Simulation summary

half-Heusler GdPtSb, evaluated at temperature T = 300 K | r²SCAN | wavenumber below which modes carry 50% of the heat in a polycrystal with 100 nm grains: 67 1/cm | wavenumber below which modes carry 90% of the heat in a polycrystal with 100 nm grains: 144 1/cm